DFT results

WC run on ordered Hf₀.₅Ti₀.₅O₂ (C2/m) finished: theoretical min. direct gap = 2.974 eV
GGA-PBEsol run on SnSi₄C₂Ge₃ (Cm), substitutional P on the Ge site (site 3 of 3), sublattice concentration 1/9 finished: near-Fermi-level density of states (DOS, window half-width ≈ 0.4 eV) = 0.107 states/eV per atom
r²SCAN run on FeAsCl (Pmn2₁), (010)-oriented surface, thickness t = 22.9 Å (remark: doubtful) finished: ionisation energy = 5.13 eV
GGA-PBEsol run on willemite-II trisilicon tetranitride (I4̄3d), substitutional C on the N site, sublattice concentration 1/16 finished: total spin magnetic moment of the cell = 1 Bohr magnetons, largest atomic spin magnetic moment = 0.337 Bohr magnetons
GGA-PBE run on LaYTa₂O₈ (C2), neutral Y antisite on the Ta site (site 2 of 2), supercell of 24 atoms finished: total spin magnetic moment of the cell = 2 Bohr magnetons, largest atomic spin magnetic moment = 0.537 Bohr magnetons
HSEsol run on Al₂CTe (R3m), (112̄0)-oriented surface, thickness t = 9.1 Å finished: theoretical min. direct gap = 1.239 eV
r²SCAN run on SiO2 (C2221), (110) surface, 4.4 Å film finished: surface energy = 0.67 J m-2; vs experimental value: SiO2 (amorphous): mean surface energy 0.259 J/m² (296 K, surface in air, HF solution calorimetry)
DFT-LDA run on SrFe2As2 (I4/mmm), (101) surface, 3.8 Å film (remark: doubtful) finished: ionisation energy = 4.63 eV
MS2 run on ordered Sn₀.₅Ge₀.₅Se₂, atomically thin sheet finished: electron affinity (EA) = 5.45 eV
GGA-PBE run on PbSiGe₂ (R3m), (112̄0)-oriented surface, thickness t = 12.7 Å finished: mean nearest-neighbour (NN) spacing = 2.515 angstrom, film thickness t from the outermost nuclear positions = 12.03 angstrom, min. internuclear distance = 2.423 angstrom
GGA-PBEsol run on Mg₂SnGeO₆ (R3) finished: elastic modulus C33 = 298.6 GPa, elastic modulus C44 = 100.9 GPa, Voigt-Reuss-Hill Poisson ratio ν_VRH = 0.266, longitudinal sound speed in the polycrystalline material = 7.643 km/s, aggregate shear-wave velocity V_S = 4.314 km/s, Debye characteristic temperature from elastic data = 655.2 K
PBE+D3(BJ) run on TlGaGe₂Te₂ (R3m), atomically thin sheet, number of layers: 2 (remark: doubtful) finished: vacuum work function = 4.99 eV
GGA-PBEsol run on GaAl₂As₃ (I4̄m2), (100)-oriented surface, thickness t = 4.0 Å finished: surface energy = 0.64 J m-2
HSE06@PBE run on Cd₂ZnCl₆ (C2/m), atomically thin sheet, 1 layer thick finished: electron affinity (EA) = 3.52 eV
GGA-PBE run on MgCd₄ZnSe₆ (Pm) (remark: doubtful: it includes the strain energy of another functional's geometry) finished: formation energy from the elements = -0.71 eV atom⁻¹
GGA-PBE run on In₆Al (C2/m), (100)-oriented surface, thickness t = 5.8 Å finished: surface energy = 0.33 J m-2
GGA-PBE run on HfTiGe₂Si₂ (C2) finished: mean atomic volume = 16.2 Å^3/atom
PBE+D3(BJ) run on tin monocarbide (R3m) finished: near-Fermi-level density of states (DOS, window half-width ≈ 0.4 eV) = 0.075 states/eV per atom
rigid-ion Morse (force field) run on t-zirconium(IV) oxide, (101)-oriented surface, thickness t = 5.9 Å (remark: doubtful: this method may have relaxed the cell to another structure than the given one) finished: surface energy = 1.58 J m-2; vs experimental value: ZrO2 (tetragonal, P42/nmc): mean surface energy 0.9 J/m² (nanostructure, surface enthalpy, nanocrystalline samples, area from XRD crystallite size, oxide melt solution calorimetry)
LDA+U run on H₂NiO₂ (P3̄m1), atomically thin sheet, number of layers: 3 finished: total magnetic moment per atom = 0.40 μB/atom
r²SCAN run on NaTiO2 (R3m), neutral Na vacancy, 28-atom cell finished: mean radial displacement of the defect's first coordination shell (positive outward) = 0.064 angstrom, greatest distance moved by any host atom = 0.145 angstrom
GGA-PBEsol run on Hf₃AsPS₃ (P6̄) finished: near-Fermi-level density of states (DOS, window half-width ≈ 0.4 eV) = 0.191 states/eV per atom, highest zone-center phonon frequency of the computed cell = 396.4 cm^-1
GGA-PBE run on CuPt-ordered InGaP2 (R3m) (remark: doubtful: it includes the strain energy of another functional's geometry) finished: formation energy from the elements = -0.29 eV atom⁻¹
LAK run on ordered Sn₀.₁₈₇₅Si₀.₁₈₇₅Ge₀.₆₂₅ (Imm2) (remark: doubtful: it includes the strain energy of another functional's geometry) finished: formation energy from the elements = 0.07 eV atom⁻¹